First-principles data

Calculations on Mg2ScIn (P4/mmm) with LDA yield a lowest optical phonon at the zone centre (negative if imaginary) of 145.5 cm⁻¹.

With r2SCAN, we obtain for Sr2BeAs2 (#36) a density of states within about 0.4 eV of the Fermi level of 0.057 states/eV per atom.

Calculations on BeZn4Te5 (#119) with SOGGA yield a volume of 26.4 Å³/atom.

Calculations on AgY2 (#123) (keeping the MgY2 lattice) with PBEsol yield a resistivity times mean free path, ρλ (along c) of 41.23 10⁻¹⁶ Ω m².

With PBEsol, we obtain for α-tellurium(IV) oxide (#92) (+2.4% [100] uniaxial strain) a static dielectric constant of 26.5. When unstrained TeO2 (P41212) is measured, the static permittivity is 23.4 (single crystal, 298 K).

With PBEsol+SOC, we obtain for TiAgZn2 (#225) (remark: without LO-TO splitting) a highest zone-center phonon of 243 cm-1.

With HSE06, we obtain for LuH2O2Cl (P21/m) a calculated band gap of 6.41 eV.

With r2SCAN+SOC, we obtain for Au3Zn2Al (#65) (at p = 5 GPa) a volume of 15.1 Å³/atom.